Formula & Symmetry & Theory & Remark & Result \\
\hline
olivine-type NaTmGeO4 & - & r2SCAN & 4f levels left out & hydrostatic pressure coefficient of the energy gap 34.4 meV/GPa; calculated band gap volume deformation potential -3.54 eV; B 103 GPa \\
SrLaPd2As2 & P-3m1, No. 164 & r2SCAN & - & mean atoms-in-molecules (AIM) basin volume for Sr 19.0 Å³; mean atoms-in-molecules (AIM) basin volume for La 21.4 Å³; mean atoms-in-molecules (AIM) basin volume for Pd 23.2 Å³; mean atoms-in-molecules (AIM) basin volume for As 25.9 Å³ \\